## La2NiPd4As3 (P-4m2)
r2SCAN meta-GGA results
first-neighbor distance r(Ni–Pd): 2.47 Å
first-neighbor distance r(Pd–As): 2.47 Å
first-neighbor distance r(La–As): 3.30 Å

## K2Be5As4 (Cmcm)
r2SCAN meta-GGA results
first-neighbor distance r(Be–As): 2.30 Å
first-neighbor distance r(K–Be): 3.17 Å

## La2Mg4FeCu (Amm2)
r2SCAN meta-GGA results
first-neighbor distance r(La–Fe): 2.77 Å
first-neighbor distance r(Mg–Cu): 2.77 Å
first-neighbor distance r(Mg–Fe): 2.82 Å
first-neighbor distance r(La–Cu): 2.95 Å

## Hf3Zr2As2 (C2/m)
r2SCAN meta-GGA results
first-neighbor distance r(Hf–As): 2.68 Å
first-neighbor distance r(Zr–As): 2.81 Å

## V2Co9Ga (P4/mmm)
r2SCAN meta-GGA results
first-neighbor distance r(V–Co): 2.45 Å
Co–Co nearest-neighbor distance: 2.46 Å
first-neighbor distance r(Co–Ga): 2.48 Å

## Cs2Cu3CrF12 (R-3m)
r2SCAN+U results
first-neighbor distance r(Cr–F): 1.83 Å
first-neighbor distance r(Cu–F): 1.91 Å
first-neighbor distance r(Cs–F): 3.07 Å

## Pd2AuAl3 (P4/mmm)
r2SCAN meta-GGA results
first-neighbor distance r(Pd–Al): 2.63 Å
first-neighbor distance r(Au–Al): 2.75 Å

## C18H20Ag2N8 (P-1)
r2SCAN+rVV10 results
first-neighbor distance r(N–H): 1.03 Å
first-neighbor distance r(C–H): 1.08 Å
first-neighbor distance r(C–N): 1.16 Å
C–C nearest-neighbor distance: 1.38 Å
first-neighbor distance r(Ag–C): 2.04 Å

## Zr4NiSi (P4/mcc)
r2SCAN meta-GGA results
Ni–Ni nearest-neighbor distance: 2.64 Å
Si–Si nearest-neighbor distance: 2.64 Å
first-neighbor distance r(Zr–Ni): 2.77 Å

## CaNi2Sn2 (I4/mmm)
r2SCAN meta-GGA results
first-neighbor distance r(Ni–Sn): 2.49 Å
first-neighbor distance r(Ca–Sn): 3.41 Å

## Hf4Nb2Al3C3 (C2/c)
r2SCAN meta-GGA results
first-neighbor distance r(Nb–C): 2.18 Å
first-neighbor distance r(Hf–C): 2.25 Å
first-neighbor distance r(Nb–Al): 2.91 Å

## Ni2VGe (P4/mmm)
r2SCAN meta-GGA results
first-neighbor distance r(Ni–Ge): 2.57 Å
first-neighbor distance r(Ni–V): 2.57 Å